First-principles data

BaLa2S4 (barium lanthanum sulfide) in Cmcm, neutral missing S atom (next to 3 La), supercell of 28 atoms
functional: hybrid DFT (HSE06)
remark: doubtful: the moment doesn't fit the electron count, so bands are partly filled on this k-mesh
theoretical widest gap near the Fermi level: 1.941 eV
theoretical gap between filled and empty levels: 0.000 eV
net spin moment of the cell: 1 μB
largest spin moment on one atom: 0.052 μB

Cs2PdHgBr6 (cesium palladium mercury bromide) in I4/mmm, neutral missing Pd atom, supercell of 40 atoms
functional: PBEsol+DMFT
largest lasting moment of a d shell in the paramagnet: 0.397 μB
largest instantaneous moment of a d shell: 1.035 μB

Co2AlGe2 (cobalt aluminum germanide), thin film exposing the (0001) face, roughly 9 angstroms thick, using the ordered phase's crystallographic axes
functional: SCAN+rVV10
work function: 4.88 eV

ZrTi2N3 in P-3m1, C substituting for N (site 4 of 4), 1 in 24
functional: DFT (r2SCAN)
density of states within about 0.4 eV of the Fermi level: 0.375 states/eV per atom

Mg4La2NiAu in Amm2, (010) surface, 11.0 Å film
functional: DFT-PBEsol
surface energy: 1.02 J/m²

NaZr2AsTe2 in R-3m, (11-20) surface, 5.9 Å film
functional: PET-OMat-S (machine-learned potential)
surface energy: 0.75 J/m²

intermetallic Ca4ZnAl(110) slab in P4/mmm, 7.8 Å slab
functional: DFT (LDA)
remark: doubtful
density of states within about 0.2 eV of the Fermi level: 0.871 states/eV per atom

ordered MoS0.5Te1.5 in Pmn21, 2D sheet, number of layers: 1
functional: PET-OMat-S (machine-learned potential)
remark: doubtful: it includes the strain energy of another functional's geometry
formation energy: -0.41 eV per atom

BaYZn2Ge2 in P63/mmc, neutral Ba-on-Y antisite, 36-atom cell
functional: DFT (r2SCAN)
density of states within about 0.4 eV of the Fermi level: 0.475 states/eV per atom

ordered ScTe0.25Se0.75 in Pmmm
functional: DFT (r2SCAN)
density of states within about 0.4 eV of the Fermi level: 0.645 states/eV per atom

S2Si in P21/c, substitutional I on the S site (site 2 of 2), 1/24 substitution
functional: r2SCAN+D3(BJ)
net spin moment of the cell: 1 μB
largest spin moment on one atom: 0.261 μB

intermetallic Co2PtNi2, thin film exposing the (110) face, roughly 7 angstroms thick, using the ordered phase's crystallographic axes
functional: DFT (r2SCAN)
net magnetic moment: 1.14 μB per atom

ordered CdS0.875Se0.125 in Pmm2, neutral Cd interstitial, supercell of 32 atoms
functional: CAM-B3LYP
remark: doubtful
theoretical widest gap near the Fermi level: 2.392 eV

CaYCu2Ge2 in P-3m1
functional: vdW-DF-C09
density of states within about 0.4 eV of the Fermi level: 0.502 states/eV per atom

intermetallic Au3Ag(100) slab in I4/mmm, 6.1 Å slab
functional: DFT-PBEsol
density of states within about 0.2 eV of the Fermi level: 0.274 states/eV per atom

Nb4W5 in I4/mmm
functional: r2SCAN-L
theoretical band gap: 0.00 eV

intermetallic ZrTi2Mo in P4/mmm, substitutional W on the Ti site, 1/16 substitution
functional: DFT (r2SCAN)
substitution energy: 0.00 eV

intermetallic Co2PdNi2, thin film exposing the (10-11) face, thickness ≈ 9 Å, indices referred to the ordered cell, Ru substituted for the outermost Pd
functional: DFT-PBEsol
density of states within about 0.2 eV of the Fermi level: 1.298 states/eV per atom
spin polarisation near the Fermi level: -58.15 %
largest spin moment on one atom: 1.909 μB

TiCl2 in Fmm2, sheet, 2 layers
functional: HSE06+BSE
binding energy of the lowest direct exciton: 0.546 eV
energy of the lowest bright exciton: 1.192 eV

Zr2Rh3Si (zirconium rhodium silicide) in R-3m, neutral antisite Si on the Rh sublattice, supercell of 24 atoms
functional: DFT (r2SCAN)
density of states within about 0.4 eV of the Fermi level: 0.692 states/eV per atom

CuInTe2 (copper indium telluride) in I-42d, substitutional Hf on the In site, 1/8 substitution
functional: r2SCAN+rVV10
net spin moment of the cell: 0.926 μB
largest spin moment on one atom: 0.414 μB

intermetallic KTl(10-10) slab in P63/mmc, 13.9 Å slab
functional: DFT (LDA)
remark: doubtful: it includes the strain energy of another functional's geometry
surface energy: 0.43 J/m²

ScS (scandium sulfide) in P63/mmc
functional: rev-vdW-DF2
remark: doubtful: it includes the strain energy of another functional's geometry
formation energy: -2.11 eV per atom
experimental value: ScS (NaCl type, Fm-3m): formation enthalpy = -413 kJ/mol (298 K)

ordered TiPtGe0.75Si0.25 in R3m, neutral missing Pt atom (site 3 of 4), 36-atom simulation cell, with respect to the elemental phases
functional: DFT-PBEsol
formation energy: 3.48 eV